{"compound": "tetragonal LuCr2Si2", "space_group": "I4/mmm, #139", "method": "r2SCAN+SOC", "orbital moment μL of Cr for spins parallel to the c axis [Bohr magnetons]": -0.016, "orbital moment of Cr for a-axis magnetisation [Bohr magnetons]": -0.016}
{"compound": "BaPdTe", "space_group": "I41md", "method": "r2SCAN+SOC", "remark": "The undoped crystal's own electrons and holes change the coefficient by 10 μV/K or more up to 10¹⁸ per cm³ at 600 K and up to 10¹⁹ at 900 K, and the second set's often at heavier doping and lower temperature too. Those values hang on the gap, and on giving electrons and holes the same relaxation time. r2SCAN usually makes a gap too narrow. HSE06 gives these bands a gap of 1.08 eV", "intrinsic electrical conductivity divided by the relaxation time at room temperature [×10¹⁸ per Ω m s]": 2e-05}
{"compound": "hexagonal Mg4PdPtSi2", "space_group": "P-6m2, #187", "method": "r2SCAN meta-GGA", "electric field gradient Vzz at Pt [×10²¹ V/m²]": 18.2, "electric field gradient asymmetry η at the platinum nucleus": 0.00}
{"compound": "α-NaFeO2-type SrHfN2", "space_group": "R-3m", "system": "O on N's site, in the growth that favours it most", "method": "r2SCAN with HSE06 band edges", "remark": "further charges may be stable", "formation energy with the Fermi level at midgap [eV]": -0.55}
{"compound": "rhombohedral BaAu3Si", "space_group": "R3m, #160", "method": "r2SCAN meta-GGA", "Au NQCC (absolute value) [MHz]": 471, "highest-frequency Au NQR line [MHz]": 240}
{"compound": "Ti2SnO6", "space_group": "P-31m", "system": "Nb on Ti's site, in the growth that favours it most", "method": "r2SCAN with HSE06 band edges", "remark": "further charges may be stable", "E_form at the VBM (q = +1) [eV]": -2.80, "E_form at the VBM (q = 0) [eV]": 0.67}
{"compound": "AgIrCl2F4", "space_group": "C2/m", "system": "193Ir Mössbauer spectrum", "method": "r2SCAN meta-GGA", "Ir Mössbauer ΔEQ [mm/s]": -3.77, "electric field gradient Vzz at Ir [×10²¹ V/m²]": -23.5, "electric field gradient asymmetry η at the iridium nucleus": 0.48}
{"compound": "tetragonal Nb5Si3(100)/cubic In2O3(100)", "method": "r2SCAN+rVV10", "interfacial dipole [eV]": -0.96}
{"compound": "orthorhombic PbGa2O4", "space_group": "Ama2, #40", "method": "r2SCAN meta-GGA", "rms vibrational amplitude of O in the a direction at 298 K [Å]": 0.126, "u_rms(O) along b at 298 K [Å]": 0.115, "rms displacement of O along c at 298 K [Å]": 0.091}
{"compound": "amorphous SiO2–Sr3Lu interface", "method": "r2SCAN meta-GGA", "remark": "a learned potential made the glass", "effective workfunction Φ_eff [eV]": 2.958, "Φm of the separated electrode [eV]": 2.511}
{"compound": "diamond (carbon)", "system": "P–As complex (P_C–As_C)", "method": "HSE06 hybrid DFT", "remark": "As_C–P_C(-1) is lower with its parts further apart", "spin magnetic moment in the -1 charge state [Bohr magnetons]": 1}
{"compound": "HfRuPtAl", "space_group": "I-4m2", "method": "r2SCAN meta-GGA", "Ru NQCC (absolute value) [MHz]": 24.9, "highest-frequency Ru NQR line [MHz]": 7.46, "electric field gradient Vzz at Pt [×10²¹ V/m²]": 10.4, "electric field gradient asymmetry η at the platinum nucleus": 0.00}
{"compound": "tetragonal NbCo2Ir", "space_group": "P4/mmm, #123", "method": "r2SCAN+SOC", "orbital moment μL of Nb for spins parallel to the c axis [Bohr magnetons]": -0.011, "orbital moment μL of Ir for spins parallel to the c axis [Bohr magnetons]": 0.018, "orbital moment of Ir for a-axis magnetisation [Bohr magnetons]": 0.011}
{"compound": "rhombohedral Ba3As2O8(0001)/tetragonal TlInSe2(110) stack", "method": "r2SCAN+rVV10 with HSE06 band edges", "remark": "this method missed its lab check", "ΔEc (Ba3As2O8 relative to TlInSe2) [eV]": 2.76}
{"compound": "SrAuBi3", "space_group": "Pmn21", "method": "r2SCAN+rVV10", "electric field gradient Vzz at Au [×10²¹ V/m²]": 6.23, "electric field gradient asymmetry η at the gold nucleus": 0.92}
{"compound": "CuAlOTe", "space_group": "P4/nmm", "method": "r2SCAN meta-GGA", "computed E_gap [eV]": 0.00}